Simulation summary

[PBEsol] Sr2In3 (space group C2/m), Pb substituting for In (site 1 of 3), 1 in 18: near-Fermi-level density of states (DOS, window half-width ≈ 0.4 eV) = 0.723 states/eV per atom
[r²SCAN] Cu2In3 (space group No. 164), tin at the indium position (Sn_In) (11-fold site), 1 in 18: near-Fermi-level density of states (DOS, window half-width ≈ 0.4 eV) = 0.328 states/eV per atom